First-principles data

Within evGW@r²SCAN, AuK5Cl4 in C2/m, monoclinic is found to have a calculated band gap of 6.5 eV.

Al3Rh in C2/c, monoclinic was studied in r2SCAN meta-GGA, where its density equals 5.254 g/cm³, its mean distance to the nearest neighbour equals 2.616 Å, its lattice constant a equals 5.401 Å, its lattice constant b equals 11.03 Å, its lattice constant c equals 4.639 Å and its β of the conventional cell equals 122.7 °.

Within MS-PBEl, Sn2Pt2La in I4/mmm, tetragonal is found to have a formation energy of -0.9 eV/atom.

B2NAs in P-4m2, tetragonal was studied in r2SCAN meta-GGA (remark: without LO-TO splitting), where its highest zone-center phonon frequency equals 863 cm-1.